DFT results

[CCSD(T)//ωB97X-D3(BJ)] gas-phase dissociation AlCl(NEt2) → Al(NEt2) + Cl (remark: not checked against measurements): ΔE_diss(0 K) = 3.32 eV
[B2GP-PLYP-D3(BJ)//ωB97X-D3(BJ)] cleavage of the SnF(NH2)–NH2 bond in gas-phase SnF(NH2)2 (remark: not checked against measurements): ΔE_diss(0 K) = 1.05 eV